Computed values

Within ωB97X-D3(BJ), the product complex of the gas-phase ligand exchange Ru(C2H5)Cp(CO)2 + TiCl4 → RuCpCl(CO)2 + Ti(C2H5)Cl3 (singlet) is found to have a scissile Ru–C bond distance of 6.13 Å, a Mayer bond order of the Ru–C bond broken in the reaction of 0.00, a scissile Ti–Cl bond distance of 2.69 Å, a Mayer bond order of the Ti–Cl bond broken in the reaction of 0.37, a Ru-Cl bond distance (bond that forms during the reaction) of 2.39 Å and a MBO(Ru–Cl) for the bond formed during the reaction of 0.72.
the transition state of the gas-phase protolysis Ru(MeCp)2 + N2H4 → Ru(NH2NH)(MeCp) + MeCpH (singlet path; MeCpH: 1-methylcyclopentadiene) was studied in ωB97X-D3(BJ), where its Ru···C separation in the bond undergoing cleavage equals 2.35 Å, its bond order (Mayer) of the Ru–C bond undergoing cleavage equals 0.92, its H···N separation in the bond undergoing cleavage equals 1.30 Å, its bond order (Mayer) of the H–N bond undergoing cleavage equals 0.38, its r_Ru–N (forming bond) equals 2.06 Å and its Mayer bond order of the forming Ru-N bond equals 0.94.